According to r2SCAN+rVV10, the reaction Si-O + CH3OH → Si-OCH3 + H-O of one molecule with one Si-O bond in amorphous-phase HfSiO$_{4}$ (at one 1.63 Å bond picked as typical, with the attacked Si bonded to 4 O, and the leaving O to 1 Si and 1 Hf at an angle of 137° to the bond) (remark: a learned potential made the glass; other bonds change too; the highest of 2 saddles; the attacked bond doesn't fully break; a higher saddle may lie on the way) has a ΔZPE‡ relative to the separated gas molecule and glass host of 0.13 eV.
At the r2SCAN+rVV10 level, the reaction Si-O + HCl → Si-Cl + H-O of one molecule with one Si-O bond in BPSG with an atomic ratio B:P:Si = 3:2:14 (modeled as Si$_{28}$B$_{6}$P$_{4}$O$_{75}$) (at one 1.61 Å bond picked for a low transition state, with the attacked Si bonded to 4 O, and the leaving O to 2 Si at an angle of 140° to the bond) (remark: the glass is a bond-switching model; the highest of 2 saddles; the attacked bond doesn't fully break) shows a ΔZPE‡ relative to the separated gas molecule and glass host of 0.12 eV.
At the r2SCAN+rVV10 level, the reaction Hf-O + NH3 → Hf-NH2 + H-O of one molecule with one Hf-O bond in amorphous-phase La$_{2}$Hf$_{2}$O$_{7}$ (at one 2.03 Å bond picked for a low transition state, with the attacked Hf bonded to 6 O, and the leaving O to 1 Hf and 3 La at angles of 87°, 95° and 96° to the bond) (remark: a learned potential made the glass; other bonds change too; the attacked bond doesn't fully break; a higher saddle may lie on the way) shows a ΔZPE‡ relative to the separated gas molecule and glass host of -0.01 eV.